Calculated properties

G0W0@ωB97X-D3(BJ)//ωB97X-D3(BJ) predicts that gaseous Ni(OAc) (name: (acetato)nickel) (remark: not checked against measurements) has an electron binding energy of occupied level 1, numbered downward from the highest with degenerate levels taken together of 7.8 eV, an electron binding energy of occupied level 2, numbered downward from the highest with degenerate levels taken together of 8.4 eV, an electron binding energy of occupied level 3, numbered downward from the highest with degenerate levels taken together of 9.1 eV, an electron binding energy of occupied level 4, numbered downward from the highest with degenerate levels taken together of 9.1 eV, an electron binding energy of occupied level 5, numbered downward from the highest with degenerate levels taken together of 9.3 eV and an electron binding energy of occupied level 6, numbered downward from the highest with degenerate levels taken together of 9.9 eV.
G0W0@ωB97X-D3(BJ)//ωB97X-D3(BJ) predicts that gaseous Sb4 (name: tetraantimony) has an electron binding energy of occupied level 1, numbered downward from the highest with degenerate levels taken together of 8.0 eV.
G0W0@ωB97X-D3(BJ)//ωB97X-D3(BJ) gives gaseous CFClI (name: chlorofluoroiodomethyl radical) (remark: not checked against measurements) an electron binding energy of occupied level 1, numbered downward from the highest with degenerate levels taken together of 8.9 eV, an electron binding energy of occupied level 2, numbered downward from the highest with degenerate levels taken together of 10.5 eV, an electron binding energy of occupied level 3, numbered downward from the highest with degenerate levels taken together of 11.0 eV, an electron binding energy of occupied level 4, numbered downward from the highest with degenerate levels taken together of 12.7 eV, an electron binding energy of occupied level 5, numbered downward from the highest with degenerate levels taken together of 13.0 eV and an electron binding energy of occupied level 6, numbered downward from the highest with degenerate levels taken together of 13.6 eV.
G0W0@ωB97X-D3(BJ)//ωB97X-D3(BJ) predicts that gaseous Al(SiMe3)Cl (name: chloro(trimethylsilyl)aluminium) (remark: not checked against measurements) has an electron binding energy of occupied level 1, numbered downward from the highest with degenerate levels taken together of 7.3 eV, an electron binding energy of occupied level 2, numbered downward from the highest with degenerate levels taken together of 9.6 eV, an electron binding energy of occupied level 3, numbered downward from the highest with degenerate levels taken together of 10.3 eV, an electron binding energy of occupied level 4, numbered downward from the highest with degenerate levels taken together of 11.1 eV, an electron binding energy of occupied level 5, numbered downward from the highest with degenerate levels taken together of 11.6 eV and an electron binding energy of occupied level 6, numbered downward from the highest with degenerate levels taken together of 13.5 eV.
G0W0@ωB97X-D3(BJ)//ωB97X-D3(BJ) predicts that gaseous TiF(OH)3 (name: fluorotrihydroxotitanium) (remark: not checked against measurements) has an electron binding energy of occupied level 1, numbered downward from the highest with degenerate levels taken together of 12.3 eV, an electron binding energy of occupied level 2, numbered downward from the highest with degenerate levels taken together of 12.7 eV, an electron binding energy of occupied level 3, numbered downward from the highest with degenerate levels taken together of 13.1 eV, an electron binding energy of occupied level 4, numbered downward from the highest with degenerate levels taken together of 14.6 eV, an electron binding energy of occupied level 5, numbered downward from the highest with degenerate levels taken together of 15.1 eV and an electron binding energy of occupied level 6, numbered downward from the highest with degenerate levels taken together of 17.2 eV.
G0W0@ωB97X-D3(BJ)//ωB97X-D3(BJ) predicts that gaseous HfCp(OH) (name: (cyclopentadienyl)(hydroxo)hafnium) (remark: not checked against measurements; spin-contaminated) has an electron binding energy of occupied level 1, numbered downward from the highest with degenerate levels taken together of 6.1 eV, an electron binding energy of occupied level 2, numbered downward from the highest with degenerate levels taken together of 9.2 eV, an electron binding energy of occupied level 3, numbered downward from the highest with degenerate levels taken together of 11.7 eV, an electron binding energy of occupied level 4, numbered downward from the highest with degenerate levels taken together of 13.3 eV, an electron binding energy of occupied level 5, numbered downward from the highest with degenerate levels taken together of 13.4 eV and an electron binding energy of occupied level 6, numbered downward from the highest with degenerate levels taken together of 13.9 eV.
G0W0@ωB97X-D3(BJ)//ωB97X-D3(BJ) gives gaseous AsH(iPr) (name: hydrido(isopropyl)arsenic) (remark: not checked against measurements) an electron binding energy of occupied level 1, numbered downward from the highest with degenerate levels taken together of 8.5 eV, an electron binding energy of occupied level 2, numbered downward from the highest with degenerate levels taken together of 9.6 eV, an electron binding energy of occupied level 3, numbered downward from the highest with degenerate levels taken together of 9.9 eV, an electron binding energy of occupied level 4, numbered downward from the highest with degenerate levels taken together of 11.5 eV, an electron binding energy of occupied level 5, numbered downward from the highest with degenerate levels taken together of 12.5 eV and an electron binding energy of occupied level 6, numbered downward from the highest with degenerate levels taken together of 12.7 eV.
G0W0@ωB97X-D3(BJ)//ωB97X-D3(BJ) gives gaseous OsOCl (name: chlorooxoosmium) (remark: not checked against measurements) an electron binding energy of occupied level 1, numbered downward from the highest with degenerate levels taken together of 9.0 eV, an electron binding energy of occupied level 2, numbered downward from the highest with degenerate levels taken together of 9.2 eV, an electron binding energy of occupied level 3, numbered downward from the highest with degenerate levels taken together of 9.3 eV, an electron binding energy of occupied level 4, numbered downward from the highest with degenerate levels taken together of 9.7 eV, an electron binding energy of occupied level 5, numbered downward from the highest with degenerate levels taken together of 10.1 eV and an electron binding energy of occupied level 6, numbered downward from the highest with degenerate levels taken together of 12.8 eV.
G0W0@ωB97X-D3(BJ)//ωB97X-D3(BJ) gives gaseous c-C5HF7 (name: 1,3,3,4,4,5,5-heptafluorocyclopentene) an electron binding energy of occupied level 1, numbered downward from the highest with degenerate levels taken together of 11.9 eV, an electron binding energy of occupied level 2, numbered downward from the highest with degenerate levels taken together of 12.8 eV, an electron binding energy of occupied level 3, numbered downward from the highest with degenerate levels taken together of 14.0 eV, an electron binding energy of occupied level 4, numbered downward from the highest with degenerate levels taken together of 15.2 eV, an electron binding energy of occupied level 5, numbered downward from the highest with degenerate levels taken together of 15.6 eV and an electron binding energy of occupied level 6, numbered downward from the highest with degenerate levels taken together of 16.0 eV.
G0W0@ωB97X-D3(BJ)//ωB97X-D3(BJ) predicts that gaseous AsO2H (name: hydridodioxoarsenic) has an electron binding energy of occupied level 1, numbered downward from the highest with degenerate levels taken together of 12.1 eV, an electron binding energy of occupied level 2, numbered downward from the highest with degenerate levels taken together of 14.1 eV, an electron binding energy of occupied level 3, numbered downward from the highest with degenerate levels taken together of 14.5 eV and an electron binding energy of occupied level 4, numbered downward from the highest with degenerate levels taken together of 15.7 eV.
G0W0@ωB97X-D3(BJ)//ωB97X-D3(BJ) gives gaseous PtMe(cod) (name: (1,5-cyclooctadiene)(methyl)platinum) (remark: not checked against measurements) an electron binding energy of occupied level 1, numbered downward from the highest with degenerate levels taken together of 6.2 eV, an electron binding energy of occupied level 2, numbered downward from the highest with degenerate levels taken together of 7.9 eV, an electron binding energy of occupied level 3, numbered downward from the highest with degenerate levels taken together of 8.2 eV, an electron binding energy of occupied level 4, numbered downward from the highest with degenerate levels taken together of 8.4 eV, an electron binding energy of occupied level 5, numbered downward from the highest with degenerate levels taken together of 8.7 eV and an electron binding energy of occupied level 6, numbered downward from the highest with degenerate levels taken together of 8.9 eV.
G0W0@ωB97X-D3(BJ)//ωB97X-D3(BJ) predicts that gaseous GaF2Br (name: bromodifluorogallium) has an electron binding energy of occupied level 1, numbered downward from the highest with degenerate levels taken together of 12.0 eV.
G0W0@ωB97X-D3(BJ)//ωB97X-D3(BJ) gives gaseous MoH(CO)2 (name: dicarbonylhydridomolybdenum) (remark: not checked against measurements) an electron binding energy of occupied level 1, numbered downward from the highest with degenerate levels taken together of 7.6 eV, an electron binding energy of occupied level 2, numbered downward from the highest with degenerate levels taken together of 8.1 eV, an electron binding energy of occupied level 3, numbered downward from the highest with degenerate levels taken together of 8.4 eV, an electron binding energy of occupied level 4, numbered downward from the highest with degenerate levels taken together of 10.6 eV, an electron binding energy of occupied level 5, numbered downward from the highest with degenerate levels taken together of 13.9 eV and an electron binding energy of occupied level 6, numbered downward from the highest with degenerate levels taken together of 14.7 eV.
G0W0@ωB97X-D3(BJ)//ωB97X-D3(BJ) gives gaseous Co(CO)2(NO)(PMe3) (name: dicarbonyl(nitrosyl)(trimethylphosphine)cobalt) (remark: not checked against measurements; spin-contaminated) an electron binding energy of occupied level 1, numbered downward from the highest with degenerate levels taken together of 7.5 eV, an electron binding energy of occupied level 2, numbered downward from the highest with degenerate levels taken together of 7.7 eV, an electron binding energy of occupied level 3, numbered downward from the highest with degenerate levels taken together of 7.7 eV, an electron binding energy of occupied level 4, numbered downward from the highest with degenerate levels taken together of 7.8 eV, an electron binding energy of occupied level 5, numbered downward from the highest with degenerate levels taken together of 8.2 eV and an electron binding energy of occupied level 6, numbered downward from the highest with degenerate levels taken together of 8.5 eV.
G0W0@ωB97X-D3(BJ)//ωB97X-D3(BJ) gives gaseous NH (name: imidogen) (remark: not checked against measurements) an electron binding energy of occupied level 1, numbered downward from the highest with degenerate levels taken together of 13.5 eV, an electron binding energy of occupied level 2, numbered downward from the highest with degenerate levels taken together of 13.7 eV, an electron binding energy of occupied level 3, numbered downward from the highest with degenerate levels taken together of 15.4 eV, an electron binding energy of occupied level 4, numbered downward from the highest with degenerate levels taken together of 24.5 eV and an electron binding energy of occupied level 5, numbered downward from the highest with degenerate levels taken together of 28.1 eV.
G0W0@ωB97X-D3(BJ)//ωB97X-D3(BJ) predicts that gaseous AlMe(NMe2) (name: (dimethylamido)(methyl)aluminium) (remark: not checked against measurements) has an electron binding energy of occupied level 1, numbered downward from the highest with degenerate levels taken together of 7.5 eV, an electron binding energy of occupied level 2, numbered downward from the highest with degenerate levels taken together of 8.6 eV, an electron binding energy of occupied level 3, numbered downward from the highest with degenerate levels taken together of 10.6 eV, an electron binding energy of occupied level 4, numbered downward from the highest with degenerate levels taken together of 11.1 eV, an electron binding energy of occupied level 5, numbered downward from the highest with degenerate levels taken together of 12.5 eV and an electron binding energy of occupied level 6, numbered downward from the highest with degenerate levels taken together of 12.9 eV.